DFT results

## monoclinic C6H5O3N (No. 4)
r²SCAN+rVV10 results
enthalpy of formation: -0.43 eV per atom